Calculated properties

We ran HISS on an O vacancy with added 2 F near the interface of amorphous Al2O3 on β-Ga2O3(-201) (depth in a-Al2O3 = 1.1 Å, relative to interface 1) (remark: one site in one model; shallow levels aren't counted) and found that its stable charge across the gap of β-Ga2O3 is 0.00 e.